| Compound | Symmetry | System | Functional | Remark | Result | lab value |
|---|---|---|---|---|---|---|
| TiSi$_5$C$_6$ | P3m1, no. 156 | - | DFT-LDA | - | mean atomic volume 11 Å^3/atom | - |
| Hf$_2$Mo | Cmcm, no. 63 | - | MACE-MPA-0 (machine-learned potential) | - | Hill shear modulus 49.33 GPa; modulus of elasticity (Hill average) 132.9 GPa; Hill-averaged Poisson ratio 0.347; speed of sound (longitudinal, polycrystalline) 4.079 km s⁻¹; aggregate shear-wave velocity V$_S$ 1.976 km s⁻¹; θ$_D$ from the mean sound velocity 244.2 K | - |
| Mg$_2$PbGeBi$_4$ | I$\bar{4}$, no. 82 | - | r2SCAN+D3(BJ) | - | enthalpy of formation 0.1 eV/atom | - |
| Zr$_3$NbGa$_2$C$_2$ | P3m1, no. 156 | fixed Zr$_3$NbAl$_2$C$_2$ cell | HSEsol | - | computed E$_{gap}$ 0.0 eV | - |
| ScZrTaO$_6$ | P4$_2$nm, no. 102 | -1.2% biaxial strain parallel to (001) | DFT (PBEsol) | - | strain-induced change in total energy 3.886 meV/atom; direction-averaged in-plane stress σ$_{ip}$ (positive for tension) -4.351 GPa | - |
| TiCu$_4$Al$_3$ | P4/mmm, no. 123 | - | r2SCAN+SOC | - | mean atomic volume 13 Å^3/atom | - |
| Ba$_3$SrNb$_2$O$_9$ | P$\bar{3}$m1, no. 164 | - | SevenNet-0 (machine-learned potential) | without LO-TO splitting | highest phonon wavenumber at q = 0 (without LO–TO splitting) 785 cm⁻¹ | - |
| LiK$_2$BiBr$_6$ | R3, no. 146 | - | DFT (PBEsol) | - | effective mass of electrons 0.74 m0 | - |
| SrAg$_2$PbCl$_6$ | R$\bar{3}$, no. 148 | - | DFT (PBEsol) | - | static dielectric constant κ 12 | - |
| ZrTiZn | I4mm, no. 107 | fixed ZrTiAg cell | DFT-LDA | - | computed E$_{gap}$ 0.0 eV | - |
| LaNb$_2$Ru$_3$ | P4/mmm, no. 123 | +0.8% biaxial strain parallel to (100) | hybrid DFT (HSE06) | without LO-TO splitting | highest phonon wavenumber at q = 0 (without LO–TO splitting) 289 cm⁻¹ | - |
| ZrTe | P$\bar{6}$m2, no. 187 | - | DFT (r2SCAN) | - | density of states within about 0.2 eV of the Fermi energy 0.144 states/eV per atom | - |
| Cd$_4$ZnSe$_2$Te$_3$ | R3m, no. 160 | fixed Hg$_4$ZnSe$_2$Te$_3$ cell | hybrid DFT (HSE06) | - | computed E$_{gap}$ 1.0 eV | - |
| MgHg$_2$Te$_3$ | Imm2, no. 44 | - | PET-OMat-S (machine-learned potential) | - | Hill shear modulus 13.07 GPa; modulus of elasticity (Hill average) 34.56 GPa; Hill-averaged Poisson ratio 0.322; speed of sound (longitudinal, polycrystalline) 2.833 km s⁻¹; aggregate shear-wave velocity V$_S$ 1.451 km s⁻¹; θ$_D$ from the mean sound velocity 146.5 K | - |
| BaPdO$_3$ | P6$_3$/mmc, no. 194 | - | DFT (PBEsol) | doubtful: the cell is unstable against strain in DFT | single-crystal elastic constant C11 146.1 GPa; single-crystal elastic constant C12 57.22 GPa; single-crystal elastic constant C13 37.76 GPa; single-crystal elastic constant C33 209.6 GPa; single-crystal elastic constant C44 -16.83 GPa | - |
| YRh$_3$P | I4mm, no. 107 | - | DFT (r2SCAN) | - | density of states within about 0.2 eV of the Fermi energy 0.480 states/eV per atom; Hill shear modulus 58.07 GPa; modulus of elasticity (Hill average) 157.4 GPa; single-crystal elastic constant C11 239.0 GPa; single-crystal elastic constant C12 140.2 GPa; single-crystal elastic constant C13 155.4 GPa | - |
| CrWCl4F2 | P-1 | - | DFT (r2SCAN) | - | computed E$_{gap}$ 0.0 eV | - |
| InSb | P4/nmm, no. 129 | - | HSE06+D3(BJ) | doubtful | Fermi-surface average of v$_F$ 7.217 10⁵ m/s | - |
| C49 ZrSi$_2$ | - | - | HSE12s | - | computed E$_{gap}$ 0.0 eV | band gap = 0 eV (metallic, no gap) |
| Hf2ZrVN2 | Pm | - | DFT (r2SCAN) | - | avg. NN distance at the Zr site (3 neighbors) 2.262 angstrom | - |
| InGaAsP | P$\bar{4}$m2, no. 115 | -0.75% uniaxial deformation along [001] | HISS | without LO-TO splitting | highest phonon wavenumber at q = 0 (without LO–TO splitting) 367 cm⁻¹ | - |
| Sr$_2$PdPtCd$_6$ | Amm2, no. 38 | - | hybrid DFT (HSE06) | - | computed E$_{gap}$ 0.0 eV | - |
| Sc$_2$InAl$_2$N$_5$ | R3m, no. 160 | - | hybrid DFT (HSE06) | - | computed smallest valence-to-conduction band gap at the same k-point 2.855 eV | - |
| MgCd2Sn | P4/mmm | - | DFT (PBEsol) | without LO-TO splitting | highest phonon wavenumber at q = 0 (without LO–TO splitting) 184 cm⁻¹ | - |
| Sr$_3$SiO$_5$ | P$\bar{4}$3m, no. 215 | - | DFT (PBEsol) | - | Hill shear modulus 42.14 GPa; modulus of elasticity (Hill average) 110.1 GPa; single-crystal elastic constant C11 133.0 GPa; single-crystal elastic constant C12 75.82 GPa; single-crystal elastic constant C44 54.63 GPa | - |
| WNbC$_2$ | Amm2, no. 38 | fixed WMoC$_2$ cell | SCAN | - | density of states within about 0.2 eV of the Fermi energy 0.561 states/eV per atom | - |
| TiSi3C4 | Amm2 | +2.25% uniaxial strain along [010] | DFT (r2SCAN) | - | a 3.132 angstrom; b-axis length 6.457 angstrom; lattice constant c 8.817 angstrom; D$_{calc}$ 3.355 g/cc; mean NN distance 1.912 angstrom; min. Si–1NN distance 1.895 angstrom | - |
| Ca$_2$O$_5$I | C2, no. 5 | - | r2SCAN+D3(BJ)-ATM | - | enthalpy of formation -1.9 eV/atom | - |
| TiV$_2$MoO$_6$ | R3, no. 146 | +1.2% biaxial strain parallel to (11$\bar{2}$0) | DFT (PBEsol) | without LO-TO splitting | highest phonon wavenumber at q = 0 (without LO–TO splitting) 624 cm⁻¹ | - |
| V$_2$Ir$_3$Al | P4/mmm, no. 123 | - | PBEsol+DMFT | - | long-time d-shell moment in the paramagnet (maximum over sites) 0.310 μ_B; maximum equal-time d-shell moment 1.864 μ_B; mass enhancement factor 1.260 | - |
| HfVSi$_2$O$_7$ | C2, no. 5 | at 1.5 GPa | HISS | - | mean atomic volume 11 Å^3/atom | - |
| Hf$_2$Ru | P4/mmm, no. 123 | - | DFT (PBEsol) | - | density of states within about 0.2 eV of the Fermi energy 0.692 states/eV per atom | - |